Computed values

Formula; Space group; System; Method; Lowest optical phonon at the zone centre (negative if imaginary) [cm⁻¹]
HfAs₂O₆F₂; P-3m1, No. 164; on the lattice of HfP2O6F2; SevenNet-l3i5+D3(BJ) (machine-learned potential); -119.6
FeCu₄S₄; I-42m, No. 121; +2% uniaxial strain along [001]; MACE-MPA-0 (machine-learned potential); 84.88